Within RPBE//rev-vdW-DF2, the elementary step Rh(cyclo[CCHCHCHCH])(CO)2(ads) → Rh(CO)2(ads) + cyclo[CCHCHCHCH](ads) on the Rh(211) surface (remark: this method puts whole depositions too far uphill) is found to have a reaction energy (each species adsorbed separately) of -0.02 eV.
Within TASK, L12 NbZn3 (remark: not checked against measurements) is found to have a product ρλ of resistivity and mean free path (constant mean free path) of 15.0 ×10⁻¹⁶ Ω m².
Ti-site Cu in amorphous Ti47N33O20 (arithmetic mean over sites) was studied in PBEsol on r²SCAN geometries (remark: not checked against measurements; a learned potential made the glass; only 2 sites gave a value; sites were chosen for an easy hop of the host's atom), where its binding energy to a neighbouring Ti vacancy (positive if they attract) equals 0.06 eV.
Within r²SCAN-D4//ωB97X-D3(BJ), gaseous TeO (name: tellurium monoxide) (remark: this method's mean absolute error is over its lab check's limit) is found to have an adiabatic electron affinity of 1.62 eV.
The band of the O-H stretch of OH bonded to two Al (the higher in wavenumber of 2 such; 2 modes per cell) at the reacting site before the step O-H* + Hf(OMe)4 → O-Hf(OMe)3* + MeOH on hydroxylated α-Al2O3(0001) surface with 15.3 bridging OH groups per nm² (supercell cross-section 1.4 nm²) was studied in r²SCAN+rVV10 (remark: such values missed their lab check in r2SCAN+rVV10), where its harmonic wavenumber (intensity-weighted mean) equals 3864 cm-1, its anharmonic wavenumber (Morse estimate) equals 3678 cm-1 and its harmonic wavenumber with D in place of H equals 2813 cm-1.
Within LAK ΔSCF on r²SCAN geometries, a Ga atom (neighbours O at 1.86, 1.93, 1.95, 1.96 and 2.00 Å; nearest metal Ga at 2.81 Å; 2.33 Å from the defect) at interstitial H (charge +1; as a hydroxyl; nearest metals Ga at 2.3 Å, Ga at 2.3 Å, Ga at 2.8 Å, Ga at 2.8 Å and Ga at 3.2 Å) in amorphous Ga2O3 (remark: not checked against measurements; a learned potential made the glass; without the cell's charged background, about 0.2 eV higher per unit of positive charge) is found to have a core-level Ga 2p binding-energy shift (relative to its element's mean in the defect-free film) of 0.57 eV.
Within scalar-relativistic Hartree-Fock, the isolated neutral C–Sn diatomic system (lowest electronic state found, relative to the separated-atom limit) (remark: not checked against measurements) is found to have an interaction energy (1 Å apart) of 52.77 eV, an interaction energy (1.1 Å apart) of 34.41 eV, an interaction energy (1.2 Å apart) of 22.38 eV, an interaction energy (1.3 Å apart) of 14.37 eV, an interaction energy (1.4 Å apart) of 8.880 eV and an interaction energy (1.5 Å apart) of 4.885 eV.
Within DFT-PBEsol, P42/nmc tetragonal Hf0.5Zr0.5O2, Lu on 6.25% of cation sites, compensating O vacancies on 1.56% of O sites (fully relaxed Hf15Zr15Lu2O63 supercell, one special quasi-random structure) (remark: the same calculation in r2SCAN+rVV10 missed its lab check) is found to have a mean static permittivity (at fixed strain) of 49.8, a lowest principal static permittivity (at fixed strain) of 21.5, a middle principal static permittivity (at fixed strain) of 58.6 and a highest principal static permittivity (at fixed strain) of 69.2.
The etch step (*N)3SiF + F2(g) → (*N)2SiF2 + *NF (F2 breaking the Si-N back bond) on amorphous Si3N4 surface with 4.3 F/nm² and 4.3 NH/nm² (1.16 nm² slab cell, reaction at the Si with starting bonds of 1.58 Å to F and 1.73, 1.77 and 1.80 Å to N, of which the 1.80 Å one is cleaved) was studied in r²SCAN+rVV10 (remark: its edge-sharing tetrahedra may be unusually reactive; one patch of a glass that a learned potential made; one site of one small amorphous model; the surface is metastable, as it has a lower form), where its highest occupied level of the slab (after the step, with any gaseous product gone, relative to vacuum) equals -6.43 eV, its lowest unoccupied level of the slab (after the step, with any gaseous product gone, relative to vacuum) equals -2.79 eV and its change in the cell's outward dipole (after the step, with any gaseous product gone, from the surface before the step) equals -0.15 e Å.
Within DFT-r2SCAN, interstitial Zn diffusion in zinc-blende GaAs (path: the lowest for long-range travel, charge +2) (remark: this method missed its lab check) is found to have a lowest principal value of the saddle's elastic dipole less the ground state's orientation average (positive if it expands the crystal) of -1.4 eV, a middle principal value of the saddle's elastic dipole less the ground state's orientation average (positive if it expands the crystal) of 0.1 eV and a highest principal value of the saddle's elastic dipole less the ground state's orientation average (positive if it expands the crystal) of 0.1 eV.
Within LAK on r²SCAN geometries, an O atom (of a hydroxyl; neighbours Zn at 1.99 Å (which has 4 O), In at 2.13 Å (5 O), Zn at 2.41 Å (5 O); H at 1.000 Å; 1.0 Å from the defect) at interstitial H (charge +1; as a hydroxyl; nearest metals Zn at 2.4 Å, Zn at 2.4 Å, In at 2.6 Å, Zn at 2.8 Å and Zn at 2.9 Å) in amorphous In-Ga-Zn-O (In:Ga:Zn = 3:1:1) (remark: such values missed their lab check; a learned potential made the glass; the sign means little, as η is near 1) is found to have a quadrupole coupling C_Q of ¹⁷O of -4.00 MHz and a field-gradient asymmetry η of 0.94.
the reaction cyclo[CH2CH2CH2CH2CHCH]* → cyclo[CH2CH2CH2CHCHCH]* + H* on Mo(111) was studied in harmonic transition-state theory on r²SCAN+rVV10//rev-vdW-DF2 (remark: the same calculation in rev-vdW-DF2 missed its lab check on barriers), where its log10 of the forward rate constant in s⁻¹ (200 °C) equals 10.9, its log10 of the forward rate constant in s⁻¹ (300 °C) equals 11.4, its log10 of the forward rate constant in s⁻¹ (400 °C) equals 11.7, its log10 of the backward rate constant in s⁻¹ (300 °C, per site at unit coverages) equals 7.0 and its log10 of the reaction probability per collision from the gas (300 °C) equals 0.0.